{"compound": "Ge₆SiO₈", "space_group": "No. 216", "method": "SevenNet-0 (machine-learned potential)", "lowest optical phonon frequency at Γ (imaginary shown as negative) [1/cm]": -127.9}
{"compound": "AgSbSe", "space_group": "No. 62", "system": "+1.6% strain along the [001] axis, no transverse cell relaxation", "method": "SG4", "total energy per atom referenced to zero strain [meV per atom]": 1.327, "stress along the uniaxial loading direction (positive for tension) [GPa]": 0.958}
{"compound": "Ir₃Pd", "space_group": "No. 59", "method": "r2SCAN", "cell volume per atom [Å^3/atom]": 14.4}
{"compound": "PtSSe", "space_group": "R3m", "system": "R3m order with 50% unlike pairs", "method": "r2SCAN+D3(BJ)", "theoretical density [g/cc]": 8.319, "average nearest-neighbour interatomic distance [angstrom]": 2.438}